DFT results

Task: estimate the r2SCAN result for chalcopyrite zinc silicon diphosphide (I-42d, #122) (temperature: 300, carriers: electrons, doping: 19).
Answer: electron drift mobility along the second-best axis at room temperature from AMSET 716 cm2/V·s, electrical conductivity σ calculated with AMSET for 10¹⁹ cm⁻³ electron doping at room temperature 324 S/cm, electron deformation potential 2.5 eV and high-frequency dielectric constant ε∞ used in the AMSET calculation 9.5

Q: What does r2SCAN give for Lu2O2Se (P-3m1) (temperature: 300, carriers: electrons, doping: 19)?
A: The electron drift mobility along the second-best axis at room temperature from AMSET is 64 cm2/V·s, the Fröhlich scattering fraction for electrons in the impurity-free crystal at room temperature is 100 %, the polar optical phonon scattering rate of electrons in the pure crystal at room temperature is 61.3 per ps, the electron mobility at n = 10¹⁹ cm⁻³ and 300 K (AMSET) is 77 cm2/V·s, the electrical conductivity σ calculated with AMSET for 10¹⁹ cm⁻³ electron doping at room temperature is 124 S/cm and the maximum n-type thermoelectric figure of merit at room temperature for an assumed κL is 0.25.

Q: What does r2SCAN give for BaSrSeS (R3m, #160) (temperature: 300, carriers: electrons, doping: 19)?
A: The electron drift mobility along the second-best axis at room temperature from AMSET is 27 cm2/V·s, the Fröhlich scattering fraction for electrons in the impurity-free crystal at room temperature is 99 %, the polar optical phonon scattering rate of electrons in the pure crystal at room temperature is 154.0 per ps, the electron mobility at n = 10¹⁹ cm⁻³ and 300 K (AMSET) is 60 cm2/V·s, the electrical conductivity σ calculated with AMSET for 10¹⁹ cm⁻³ electron doping at room temperature is 97 S/cm and the maximum n-type thermoelectric figure of merit at room temperature for an assumed κL is 0.39.